With transition-state theory on r²SCAN+rVV10, we obtain for HfCl4 adsorbed on a full inhibitor layer of butylsilane (bound by SiH3(nBu) → SiC4H10* + H2; 6.3 per nm²), less one molecule per cell, on pristine Ru(0001) (at a gas pressure of 10 Pa, in a 1.57 nm² simulation cell) (remark: not checked against measurements; the reference layer relaxed to a lower form; with estimated vibrations) a log10 of the equilibrium fractional coverage by the intact molecule at 250 °C, ignoring reactions of -9.8.

Calculations on the reaction [C4H9S]* + Ru(EtCp)2 → EtCp* + [C4H9S]Ru(EtCp) (Ru(EtCp)2 = bis(ethylcyclopentadienyl)ruthenium) at a full inhibitor layer of butanethiol (bound by BuSH → C4H9S* + ½ H2; 5.0 per nm²), less one molecule per cell, on O-precovered Mo(110) (θ = 0.5 ML, threefold hollows, 2×1 structure) (simulation cell cross-section 1.82 nm²) with rev-vdW-DF2//r²SCAN+rVV10 (remark: not checked against measurements; the reference layer relaxed to a lower form) yield a ΔE_rxn (separated reactants → separated products) of 3.32 eV.

Calculations on Mo(CO)6 adsorbed on a full inhibitor layer of acetic acid (bound by AcOH → C2H3O2* + ½ H2; 5.6 per nm²), less one molecule per cell, on clean (100) surface of TiN (simulation cell cross-section 1.78 nm²) with r²SCAN+rVV10 yield a shortest distance from the molecule's O to the surface's Ti of 2.22 angstrom, a vertical distance of the precursor's Mo above the undisturbed layer's highest heavy atom of 0.8 angstrom and a Bader net charge of the adsorbate of -0.26 e.

With r²SCAN+rVV10, we obtain for the reaction Ge-H* + SiCl4 → Ge-SiCl3* + HCl on Ge(100)-(2×1) with two H per dimer, one on each dimer atom (simulation cell cross-section 1.28 nm²) a H–Cl separation at the saddle point for the bond that forms of 1.92 angstrom, a Si–Ge separation at the saddle point for the bond that forms of 2.84 angstrom, a dTS(Ge–H) of the bond cleaved in the reaction of 1.92 angstrom, a dTS(Si–Cl) of the bond cleaved in the reaction of 3.06 angstrom and a lower bound on ν_imag of the transition state of 556 cm⁻¹.

Calculations on the reaction [C6H5N]H* + Y(MeCp)3 → [C6H5N]Y(MeCp)2* + MeCpH (Y(MeCp)3 = tris(methylcyclopentadienyl)yttrium) at a full inhibitor layer of aniline (bound by aniline + OH* → C6H6N* + H2O; 4.2 per nm²), less one molecule per cell, on amorphous HfO2 with 6.7 OH per nm² (1.19 nm² cell) with optB88-vdW//r²SCAN+rVV10 (remark: not checked against measurements; an unconfirmed saddle; one patch of a glass that a learned potential made) yield a transition-state energy referenced to the reactants at infinite separation of 1.02 eV and an activation barrier relative to the adsorbed state of 2.25 eV.

With transition-state theory on r²SCAN+rVV10, we obtain for H2 adsorbed on Cu2O(100) with 5.6 bridging OH per nm² (a model of copper's native oxide), carrying the product of Ru(C6H6)(chd) → C12H13Ru* + H* (by C-H scission, and then H2O leaves to the gas, taking the surface's OH with it) (at a gas pressure of 10 Pa, in a 1.43 nm² simulation cell) (remark: not checked against measurements; the precursor's own reaction is doubtful) a log10 of the equilibrium fractional coverage by the intact molecule at 250 °C, ignoring reactions of -7.9.

Calculations on H2 adsorbed on a full inhibitor layer of 2,2,6,6-tetramethyl-3,5-heptanedione (enol) (bound by Hthd → C11H19O2* + ½ H2; 1.3 per nm²) on pristine W(110) (simulation cell cross-section 1.48 nm²) with transition-state theory on rev-vdW-DF2//r²SCAN+rVV10 (remark: r2SCAN+rVV10 missed its lab check on layers' densities and losses) yield an Arrhenius E_des for intact molecular desorption at 250 °C of 0.01 eV, a log10 of the rate coefficient for molecular desorption in s⁻¹ at 150 °C of 12.2, a log10 of the rate coefficient for molecular desorption in s⁻¹ at 250 °C of 12.3, a log10 of the rate coefficient for molecular desorption in s⁻¹ at 350 °C of 12.3 and a log10 of the rate coefficient for molecular desorption in s⁻¹ at 450 °C of 12.2.

With transition-state theory on rev-vdW-DF2//r²SCAN+rVV10, we obtain for the reaction O-H* + Hf(NEtMe)4 → O-Hf(NEtMe)3* + HNEtMe (Hf(NEtMe)4 = tetrakis(ethylmethylamido)hafnium) on hydroxylated wurtzite ZnO(0001), with 5.6 bridging OH per nm² (1.08 nm² cell, gas at 10 Pa) (remark: this method missed its lab check on sticking probabilities; crowded by its periodic images; includes a rearrangement of the surface; other bonds change too; the polar slab has an unscreened field; with estimated vibrations) a log10 of the net rate per site in s⁻¹ at 150 °C, ignoring competing reactions of 4.1, a log10 of the net rate per site in s⁻¹ at 250 °C, ignoring competing reactions of 4.1, a log10 of the net rate per site in s⁻¹ at 350 °C, ignoring competing reactions of 4.0 and a log10 of the net rate per site in s⁻¹ at 450 °C, ignoring competing reactions of 4.0.

Calculations on the reaction O-H* + Cu(dmap)2 → O-Cu(dmap)* + Hdmap (Cu(dmap)2 = bis(1-dimethylamino-2-propoxo)copper) on methylated amorphous SiO₂ with 2.8 Si-CH₃/nm² and 1.4 OH/nm² (model of SiOCH) (simulation cell cross-section 1.45 nm²) with ωB97M-V//r²SCAN+rVV10 (remark: not checked against measurements; one patch of a glass that a learned potential made; the slab may have a lower form) yield a reaction energy from the separated reactants to the adsorbed products of -1.31 eV, a ΔE_rxn (separated reactants → separated products) of -0.08 eV and an energy cost of desorbing the volatile by-product of 1.23 eV.

With transition-state theory on ωB97M-V//r²SCAN+rVV10, we obtain for the reaction Si-H* + Si3H8 → Si-SiH(SiH3)2* + H2 on Si0.5Ge0.5(100)-(2×1), with one H on each dimer atom (1.22 nm² cell, gas at 10 Pa) (remark: r2SCAN+rVV10 missed its lab check on sticking probabilities; one random arrangement of the alloy; with estimated vibrations) a log10 of the net rate per site in s⁻¹ at 150 °C, ignoring competing reactions of -22.8, a log10 of the net rate per site in s⁻¹ at 250 °C, ignoring competing reactions of -18.4, a log10 of the net rate per site in s⁻¹ at 350 °C, ignoring competing reactions of -15.4 and a log10 of the net rate per site in s⁻¹ at 450 °C, ignoring competing reactions of -13.2.

Calculations on MoO2Cl2 adsorbed on a full inhibitor layer of (dimethylamino)trimethylsilane (bound by SiMe3(NMe2) → SiC5H14N* + ½ H2; 1.9 per nm²) on bare Cu(110) (1.08 nm² cell) with r²SCAN+rVV10 (remark: not checked against measurements) yield a molecular E_ads, negative for exothermic adsorption of -1.80 eV.

With transition-state theory on rev-vdW-DF2//r²SCAN+rVV10 (no better than guessing on published processes), we obtain for the initial uptake of tricarbonyl(trimethylenemethane)ruthenium with no inhibitor on Cu(100), with half a layer of Cl in fourfold hollows (c(2×2)) versus amorphous SiO2 with 4.1 OH per nm² (P_prec = 10 Pa) (remark: this method missed its lab check on sticking probabilities; first steps on ideal surfaces, not a film's selectivity; one patch of a glass that a learned potential made; the reference surface relaxed to a lower form; the slab has a lower form; this approach missed its lab check on selectivity; uptake on Cl-covered Cu may be too high) a log10(rate on Cl-covered Cu / rate on SiO₂) at 150 °C of -15.5.

Calculations on an inhibitor layer of butylphosphonic acid (bound by BuPO3H2 → PC4H10O3* + ½ H2) on bare TaN(100) (cubic, distorted) (lateral cell area 1.54 nm², 0.6 molecules per square nanometre) with r²SCAN+rVV10 (remark: its electronic state is in doubt; r2SCAN+rVV10's magnetism here may be an artefact) yield an electronic work function (eWF) of 2.96 eV.

Calculations on MoO2Cl2 adsorbed on a full inhibitor layer of pinacolborane (bound by HBpin + H* → BC6H12O2* + H2; 2.7 per nm²) on a-Al₂O₃ with an OH site density of 7.2 sites/nm² (simulation cell cross-section 1.11 nm²) with rev-vdW-DF2//r²SCAN+rVV10 (remark: not checked against measurements; one patch of a glass that a learned potential made; the slab has a lower form) yield a molecular E_ads, negative for exothermic adsorption of -0.50 eV.

Calculations on HfCl4 adsorbed on a full inhibitor layer of bis(dimethylamino)dimethylsilane (bound by SiMe2(NMe2)2 + H* → SiC4H12N* + C2H7N; 2.0 per nm²) on Mo native oxide, modeled as a-MoO₃ with 4.1 OH/nm² (simulation cell cross-section 1.46 nm²) with optB88-vdW//r²SCAN+rVV10 (remark: not checked against measurements; one patch of a glass that a learned potential made) yield a molecular E_ads, negative for exothermic adsorption of -1.20 eV.

Calculations on the reaction Ru(cymene)(chd·H)* + H2 → RuH(cymene)* + chd·H2 on amorphous Ta2O5 with 4.7 OH per nm², carrying the product of O-H* + Ru(cymene)(chd) → O-Ru(cymene)(chd·H)* (1.27 nm² cell) with ωB97M-V//r²SCAN+rVV10 (remark: not checked against measurements; a higher saddle may lie on the way; a lower path may exist; one patch of a glass that a learned potential made; other bonds change too; the saddle may be that of another motion; the slab has a lower form) yield an activation barrier relative to the adsorbed state of 1.01 eV, a transition-state energy referenced to the reactants at infinite separation of 0.85 eV and a largest barrier from a minimum on the path itself of 1.56 eV.

Calculations on tetrakis(tert-butoxo)hafnium adsorbed on a-Si₃N₄ (F: 4.3 nm⁻², NH: 4.3 nm⁻²) (at a gas pressure of 10 Pa, in a 1.16 nm² simulation cell) with transition-state theory on ωB97M-V//r²SCAN+rVV10 (remark: not checked against measurements; crowded by its periodic images; one patch of a glass that a learned potential made; the slab has a lower form) yield a log10 of the equilibrium fractional coverage by the intact molecule at 250 °C, ignoring reactions of -4.1.

Calculations on the initial uptake of MoO2Cl2 with no inhibitor on Cu(100), with half a layer of Cl in fourfold hollows (c(2×2)) versus amorphous HfO2 with 6.7 OH per nm² (P_prec = 10 Pa) with transition-state theory on optB88-vdW//r²SCAN+rVV10 (no better than guessing on published processes) (remark: r2SCAN+rVV10 missed its lab check on sticking probabilities; first steps on ideal surfaces, not a film's selectivity; one patch of a glass that a learned potential made; the limits are for a further step that takes 1 s or no time; this approach missed its lab check on selectivity; uptake on Cl-covered Cu is rough) yield a lower limit of the decimal logarithm of the uptake rate on Cu covered with Cl relative to that on HfO₂ at 250 °C of -20.6, a lower limit of the decimal logarithm of the uptake rate on Cu covered with Cl relative to that on HfO₂ at 400 °C of -19.6, a lower limit of the decimal logarithm of the uptake rate on Cu covered with Cl relative to that on HfO₂ at 550 °C of -18.9, an upper limit of log10 of the uptake rate on Cl-precovered Cu divided by that on HfO₂ at 250 °C of -9.1, an upper limit of log10 of the uptake rate on Cl-precovered Cu divided by that on HfO₂ at 400 °C of -8.1 and an upper limit of log10 of the uptake rate on Cl-precovered Cu divided by that on HfO₂ at 550 °C of -7.4.

With transition-state theory on r²SCAN+rVV10, we obtain for the reaction Hf(NMe2)4 → C8H23HfN4* + H* (by C-H scission; Hf(NMe2)4 = tetrakis(dimethylamido)hafnium) at a full inhibitor layer of acetic acid (bound by AcOH → C2H3O2* + ½ H2; 7.2 per nm²) on pristine Pt(111) (at a gas pressure of 10 Pa, in a 1.67 nm² simulation cell) (remark: not checked against measurements; a product has no bond to the surface, and might desorb; an inhibitor lifts off the surface, over an unknown barrier; an unconfirmed saddle; assumes that the H is carried off; includes a rearrangement of the surface; the inhibitors move aside, over an unknown barrier; with estimated vibrations) a log10 of the net rate per site in s⁻¹ at 150 °C, ignoring competing reactions of -8.3, a log10 of the net rate per site in s⁻¹ at 250 °C, ignoring competing reactions of -7.9 and a log10 of the net rate per site in s⁻¹ at 350 °C, ignoring competing reactions of -7.5.

Calculations on the reaction O-H* + Ru(tmm)(CO)3 → O-Ru(CO)3(tmm·H)* (Ru(tmm)(CO)3 = tricarbonyl(trimethylenemethane)ruthenium) at a full inhibitor layer of butylphosphonic acid (bound by BuPO3H2 → PC4H10O3* + H*; 2.8 per nm²), less one molecule per cell, on native cobalt oxide, modelled as wurtzite CoO(0001) with 5.7 bridging OH/nm² (at a gas pressure of 10 Pa, in a 1.40 nm² simulation cell) with transition-state theory on rev-vdW-DF2//r²SCAN+rVV10 (remark: not checked against measurements; the product can fall back, so it assumes a further step that takes 1 s; the reference layer relaxed to a lower form; this method nearly closes the oxide's gap; with estimated vibrations) yield a log10 of the net rate per site in s⁻¹ at 150 °C, ignoring competing reactions of -10.2, a log10 of the net rate per site in s⁻¹ at 250 °C, ignoring competing reactions of -10.8 and a log10 of the net rate per site in s⁻¹ at 350 °C, ignoring competing reactions of -11.3.

With optB88-vdW//r²SCAN+rVV10, we obtain for tetrakis(ethylmethylamido)hafnium adsorbed on Si(100)-2×1 fully covered by H–Si–Si–OH dimers with the same orientation along the row (simulation cell cross-section 1.18 nm²) (remark: not checked against measurements; crowded by its periodic images) a molecular E_ads, negative for exothermic adsorption of -1.50 eV.

Calculations on the reaction C5H14NSi* → CH3* + C4H11NSi* at a full inhibitor layer of (dimethylamino)trimethylsilane (bound by SiMe3(NMe2) → SiC5H14N* + H*; 2.7 per nm²) on clean CoSi₂(111) terminated by a Si-Co-Si trilayer (simulation cell cross-section 1.10 nm²) with rev-vdW-DF2//r²SCAN+rVV10 (remark: r2SCAN+rVV10 missed its lab check on layers' densities and losses) yield an Ea of 2.47 eV.